DFT results

Compound, Space group, Functional, λ × mean-squared phonon energy [meV²], Logarithmic average phonon frequency ω_log [meV]
hexagonal Be1 Si1 Zr1, "P6_3/mmc, #194", PBEsol, 186, 29.2